Relaxed structures from a DFT study of CF4 adsorbed on Ge(100)-(2×1), with one H on each dimer atom

They can include metastable forms and reference structures, such as a clean host or a free molecule. Learned potentials proposed many of the starting structures, and made any amorphous part.

A slab (CF4Ge56H24), relaxed in r2SCAN+rVV10 with the first 32 atoms held:
85
Lattice="11.3135 0 0 0 11.3135 0 0 0 28" pbc="T T F"
H 3.677 0.849 5.007
H 9.331 0.846 5
H 4.808 1.98 5.007
H 10.467 1.982 5
H 0.846 3.674 5
H 6.505 3.677 5.007
H 1.982 4.811 5
H 7.637 4.808 5.007
H 3.674 6.503 5
H 9.334 6.505 5.007
H 4.811 7.639 5
H 10.465 7.637 5.007
H 0.849 9.334 5.007
H 6.503 9.331 5
H 1.98 10.465 5.007
H 7.639 10.467 5
Ge 2.828 0 5.937
Ge 8.485 0 5.937
Ge 0 2.828 5.937
Ge 5.657 2.828 5.937
Ge 2.828 5.657 5.937
Ge 8.485 5.657 5.937
Ge 0 8.485 5.937
Ge 5.657 8.485 5.937
Ge 1.414 1.414 7.352
Ge 7.071 1.414 7.352
Ge 4.243 4.243 7.352
Ge 9.899 4.243 7.352
Ge 1.414 7.071 7.352
Ge 7.071 7.071 7.352
Ge 4.243 9.899 7.352
Ge 9.899 9.899 7.352
Ge 11.29 0.022 8.758
Ge 8.506 2.806 8.758
Ge 2.807 2.851 8.758
Ge 0.023 5.635 8.758
Ge 5.635 5.678 8.758
Ge 2.851 8.462 8.758
Ge 8.463 8.508 8.758
Ge 5.679 11.292 8.758
Ge 4.243 1.415 10.084
Ge 7.069 4.241 10.085
Ge 9.9 7.072 10.081
Ge 1.413 9.898 10.081
Ge 9.898 1.414 10.254
Ge 1.416 4.243 10.254
Ge 4.242 7.07 10.254
Ge 7.071 9.9 10.254
Ge 2.827 -0.001 11.441
Ge 8.486 5.658 11.44
Ge 0 8.485 11.444
Ge 5.656 2.828 11.45
Ge 8.484 0.001 11.716
Ge 0 2.828 11.71
Ge 2.829 5.656 11.716
Ge 5.656 8.485 11.712
Ge 1.496 1.33 12.997
Ge 6.987 1.496 13.009
Ge 4.326 4.159 13.01
Ge 9.818 4.327 12.995
Ge 7.155 6.988 12.998
Ge 1.331 7.154 13.002
Ge 9.982 9.816 13.002
Ge 4.159 9.982 12.998
Ge 5.12 0.527 14.264
Ge 3.354 2.293 14.262
Ge 7.958 3.364 14.258
Ge 6.192 5.13 14.264
Ge 10.781 6.188 14.259
Ge 9.016 7.953 14.26
Ge 2.297 9.018 14.259
Ge 0.531 10.783 14.259
H 5.492 0.134 15.703
H 2.959 2.667 15.701
H 8.36 2.989 15.694
H 5.821 5.522 15.704
H 11.157 5.807 15.702
H 8.637 8.329 15.703
H 2.676 8.642 15.702
H 0.155 11.162 15.702
F 5.562 2.846 16.97
F 7.1 1.67 17.935
C 6.323 2.734 18.052
F 7.071 3.819 18.176
F 5.551 2.604 19.118

A slab (CF4Ge56H24), relaxed in r2SCAN+rVV10 with the first 32 atoms held:
85
Lattice="11.3135 0 0 0 11.3135 0 0 0 28" pbc="T T F"
H 3.677 0.849 5.007
H 9.331 0.846 5
H 4.808 1.98 5.007
H 10.467 1.982 5
H 0.846 3.674 5
H 6.505 3.677 5.007
H 1.982 4.811 5
H 7.637 4.808 5.007
H 3.674 6.503 5
H 9.334 6.505 5.007
H 4.811 7.639 5
H 10.465 7.637 5.007
H 0.849 9.334 5.007
H 6.503 9.331 5
H 1.98 10.465 5.007
H 7.639 10.467 5
Ge 2.828 0 5.937
Ge 8.485 0 5.937
Ge 0 2.828 5.937
Ge 5.657 2.828 5.937
Ge 2.828 5.657 5.937
Ge 8.485 5.657 5.937
Ge 0 8.485 5.937
Ge 5.657 8.485 5.937
Ge 1.414 1.414 7.352
Ge 7.071 1.414 7.352
Ge 4.243 4.243 7.352
Ge 9.899 4.243 7.352
Ge 1.414 7.071 7.352
Ge 7.071 7.071 7.352
Ge 4.243 9.899 7.352
Ge 9.899 9.899 7.352
Ge 11.29 0.022 8.758
Ge 8.507 2.806 8.758
Ge 2.808 2.851 8.758
Ge 0.023 5.634 8.758
Ge 5.635 5.678 8.758
Ge 2.851 8.462 8.758
Ge 8.463 8.508 8.758
Ge 5.679 11.292 8.758
Ge 4.244 1.415 10.085
Ge 7.07 4.241 10.085
Ge 9.9 7.072 10.081
Ge 1.413 9.898 10.081
Ge 9.898 1.414 10.254
Ge 1.416 4.242 10.254
Ge 4.243 7.069 10.254
Ge 7.071 9.9 10.254
Ge 2.827 -0.001 11.44
Ge 8.486 5.659 11.44
Ge 0 8.485 11.444
Ge 5.657 2.827 11.451
Ge 8.485 0 11.716
Ge 0.001 2.828 11.71
Ge 2.83 5.655 11.717
Ge 5.657 8.485 11.711
Ge 1.497 1.33 12.998
Ge 6.988 1.495 13.011
Ge 4.327 4.159 13.011
Ge 9.819 4.328 12.994
Ge 7.155 6.988 12.999
Ge 1.332 7.154 13.002
Ge 9.983 9.816 13.002
Ge 4.158 9.981 12.996
Ge 5.12 0.525 14.263
Ge 3.356 2.292 14.264
Ge 7.961 3.365 14.257
Ge 6.193 5.129 14.264
Ge 10.781 6.187 14.259
Ge 9.017 7.953 14.26
Ge 2.298 9.017 14.259
Ge 0.532 10.782 14.26
H 5.489 0.126 15.701
H 2.964 2.665 15.703
H 8.365 2.995 15.694
H 5.824 5.518 15.705
H 11.157 5.806 15.702
H 8.638 8.329 15.703
H 2.678 8.641 15.702
H 0.156 11.161 15.702
F 5.615 2.813 16.967
F 7.125 1.499 17.79
C 6.363 2.554 18.032
F 7.126 3.601 18.298
F 5.578 2.304 19.067
